DFT results

tetragonal CuAl2 (copper dialuminide) (No. 140), freestanding nanowire (growth direction [100], diameter 0.8 nm), periodic Al14Cu7 cell of 21 atoms, current parallel to the wire, at 300 K | RPBE on rescaled r2SCAN geometries (remark: not checked against measurements) | ballistic quantum conductance at ΔE_F = -0.2 eV 4.01 G₀ | ballistic quantum conductance at ΔE_F = -0.1 eV 4.08 G₀ | ballistic quantum conductance at ΔE_F = +0.1 eV 5.79 G₀ | ballistic quantum conductance at ΔE_F = +0.2 eV 4.93 G₀